DFT results

When the 9 O atoms (those within 4 Å of the defect) at an O vacancy (charge +2; the missing O was bonded to 1 In and 3 Zn; nearest metals Zn at 2.0 Å, Zn at 2.5 Å, In at 2.5 Å, Zn at 2.9 Å and Zn at 3.2 Å) in low-density amorphous InGaZnO<sub>4</sub> (4.75 g/cm³) is calculated with DFT (r2SCAN) (remark: not checked against measurements; a learned potential made the glass; without the cell's charged background, about 0.2 eV higher per unit of positive charge), the mean O 1s ΔBE (initial state, same atoms, defective minus defect-free) is 0.08 eV. We ran DFT (r2SCAN) on the 13 O atoms (those within 4 Å of the defect) at an O vacancy holding one H (charge +1; as H on metal; the missing O was bonded to 4 Zn; nearest metals Zn at 1.7 Å, Zn at 2.0 Å, Zn at 2.2 Å, Zn at 2.7 Å and Zn at 3.2 Å) in a-GaZnO (Ga:Zn = 1:2) (remark: not checked against measurements; a learned potential made the glass; without the cell's charged background, about 0.2 eV higher per unit of positive charge) and found that its mean O 1s ΔBE (initial state, same atoms, defective minus defect-free) is 0.04 eV. When the 11 non-hydroxyl O atoms (those within 4 Å of the defect) at interstitial H (charge +1; as a hydroxyl; nearest metals In at 2.7 Å, In at 2.8 Å, Zn at 2.8 Å, Zn at 2.8 Å and Ga at 3.1 Å) in amorphous oxide with a metal composition of In:Ga:Zn = 2:1:3 is calculated with DFT (r2SCAN) (remark: not checked against measurements; a learned potential made the glass; includes a lasting rearrangement of the glass; without the cell's charged background, about 0.2 eV higher per unit of positive charge), the mean O 1s ΔBE (initial state, same atoms, defective minus defect-free) is 0.05 eV. When the 13 O atoms (those within 4 Å of the defect) at an O vacancy (charge +2; the missing O was bonded to 1 In and 2 Ga; nearest metals Ga at 2.6 Å, In at 2.6 Å, Ga at 2.8 Å, Ga at 3.0 Å and Ga at 3.2 Å) in amorphous oxide with a metal composition of In:Ga:Zn = 1:4:1 is calculated with DFT (r2SCAN) (remark: not checked against measurements; a learned potential made the glass; without the cell's charged background, about 0.2 eV higher per unit of positive charge), the mean O 1s ΔBE (initial state, same atoms, defective minus defect-free) is 0.35 eV. We ran DFT (r2SCAN) on the 12 non-hydroxyl O atoms (those within 4 Å of the defect) at interstitial H (charge -1; as a hydroxyl; nearest metals Ga at 2.5 Å, In at 2.6 Å, In at 2.7 Å, In at 3.0 Å and In at 3.2 Å) in amorphous In-Ga-Zn oxide (In:Ga:Zn = 2:3:1) (remark: not checked against measurements; a learned potential made the glass; it may ionize in a larger cell; metals trap two of the electrons, and in HSE06 such forms are almost never as stable as charge +1; without the cell's charged background, about 0.2 eV higher per unit of positive charge) and found that its mean O 1s ΔBE (initial state, same atoms, defective minus defect-free) is -0.12 eV. When the 14 O atoms (those within 4 Å of the defect) at an O vacancy holding one H (charge +1; as H on metal; the missing O was bonded to 1 In, 1 Ga and 2 Zn; nearest metals Zn at 1.9 Å, Zn at 2.0 Å, Ga at 2.4 Å, In at 2.4 Å and Zn at 2.9 Å) in amorphous oxide with a metal composition of In:Ga:Zn = 1:3:6 is calculated with DFT (r2SCAN) (remark: not checked against measurements; a learned potential made the glass; without the cell's charged background, about 0.2 eV higher per unit of positive charge), the mean O 1s ΔBE (initial state, same atoms, defective minus defect-free) is 0.19 eV. We ran DFT (r2SCAN) on the 14 non-hydroxyl O atoms (those within 4 Å of the defect) at interstitial H (charge -1; as a hydroxyl; nearest metals Ga at 2.5 Å, Ga at 2.5 Å, Ga at 2.8 Å, In at 2.8 Å and In at 3.0 Å) in amorphous In-Ga-Zn oxide (In:Ga:Zn = 1:2:1) (remark: not checked against measurements; a learned potential made the glass; it may ionize in a larger cell; metals trap two of the electrons, and in HSE06 such forms are almost never as stable as charge +1; includes a lasting rearrangement of the glass; without the cell's charged background, about 0.2 eV higher per unit of positive charge) and found that its mean O 1s ΔBE (initial state, same atoms, defective minus defect-free) is 0.01 eV. We ran DFT (r2SCAN) on the 11 O atoms (those within 4 Å of the defect) at an O vacancy (charge 0; the missing O was bonded to 1 In, 2 Ga and 1 Zn; nearest metals In at 1.6 Å, Ga at 1.6 Å, Ga at 2.7 Å, Zn at 3.1 Å and Ga at 3.2 Å) in amorphous oxide with a metal composition of In:Ga:Zn = 3:2:1 (remark: not checked against measurements; a learned potential made the glass; the structure isn't a minimum in HSE06) and found that its mean O 1s ΔBE (initial state, same atoms, defective minus defect-free) is -0.04 eV.